Calculated properties

| compound | space group | functional | lattice constant a [Å] | lattice constant c [Å] | density [g/cm³] | mean distance to the nearest neighbour [Å] | mean distance from Co to its 12 nearest neighbours [Å] |
|---|---|---|---|---|---|---|---|
| CoPd2Ni | R3m | DFT-PBEsol | 2.641 | 50.56 | 10.78 | 2.543 | 2.619 |